Computed values

We ran HSE06 on interstitial Mo in 4H-SiC (space group P63mc) (in its lowest form at each charge) (remark: not checked against measurements) and found that its change in defect formation energy at -1.5% volumetric strain under hydrostatic deformation, charge state +1, Fermi level at the VBM is 318 meV, its change in defect formation energy at +1.5% volumetric strain under hydrostatic deformation, charge state +1, Fermi level at the VBM is -305 meV, its formation enthalpy change of the defect in charge state +1 with -2% equibiaxial strain in the (001) plane, Fermi energy at the valence-band edge is 1035 meV, its formation enthalpy change of the defect in charge state +1 with +2% equibiaxial strain in the (001) plane, Fermi energy at the valence-band edge is -807 meV, its strain-induced shift in formation energy for the lowest-energy defect orientation, uniaxial stress along [100], -1% strain, q = +1, EF = E_VBM is 252 meV and its strain-induced shift in formation energy for the lowest-energy defect orientation, uniaxial stress along [100], +1% strain, q = +1, EF = E_VBM is -147 meV.
When Nb-O bond breaking by H₂O₂(aq), without O-O scission, in Nb₂O₅ modeled as a NbO(OH)₂-ONbO(OH)₂ cluster (explicit solvation by 3 further H2O, 1 mol dm⁻³ etchant, mechanism in which the metal first coordinates the new ligand) is calculated with PBE0-D3(BJ)/SMD//B3LYP-D4 (remark: this method missed its lab check; includes the metal's uptake of water; the metal may hold too few waters; forms with a further bridge, which can be much lower, were left out), the G(reactant complex) − G(separated reactants) at 25 °C is 0.2 kJ mol⁻¹, the relative Gibbs energy of intermediate 1 (bond intact, new group other than H2O on the metal center, 25 °C, separated reactants = 0) is 10.5 kJ mol⁻¹, the ΔG of TS2 vs. separated reactants (H transfer, 25 °C) is 19.1 kJ mol⁻¹, the ΔG(separated reactants → Int2) at 25 °C, with the bond still intact and a new ligand other than water on the metal is 6.4 kJ mol⁻¹, the free energy of intermediate 3 with respect to the isolated reactants at 25 °C (bond not yet cleaved, metal bearing a new group other than water) is -0.5 kJ mol⁻¹ and the G_rel of the product complex (25 °C, reference: infinitely separated reactants) is -12.2 kJ mol⁻¹.
When a single Al atom on free-standing graphene with a V_C monovacancy, 4% biaxial tensile strain is calculated with HSE06+rVV10 on r2SCAN+rVV10 geometries (remark: the same calculation in r2SCAN+rVV10 missed its lab check), the binding energy at the most stable site, relative to the free atom (positive = bound) is 7.47 eV, the relative energy of the permeation transition state (reference: isolated atom) is -7.47 eV, the energy at the most stable site relative to an adatom on the pristine sheet is -6.01 eV and the energy relative to an adatom on the pristine sheet at the transition state for passing through is -6.01 eV.
We ran r2SCAN + T-matrix and Boltzmann transport on the point defect Fe(Ga) in hexagonal gallium(III) nitride (defect conc. 1E20/cm³, zero charge, 5 unpaired e⁻) (remark: this method missed its lab check; leaves out scattering by the defect's spin or reorientation) and found that its mean phonon-defect scattering rate at 1 THz (mass perturbation only) is 0.0018 ns⁻¹, its mean phonon-defect scattering rate at 1.5 THz (mass perturbation only) is 0.0092 ns⁻¹, its mean phonon-defect scattering rate at 2 THz (mass perturbation only) is 0.030 ns⁻¹, its mean phonon-defect scattering rate at 3 THz (mass perturbation only) is 0.18 ns⁻¹, its mean phonon-defect scattering rate at 4 THz (mass perturbation only) is 0.87 ns⁻¹ and its mean phonon-defect scattering rate at 6 THz (mass perturbation only) is 6.2 ns⁻¹.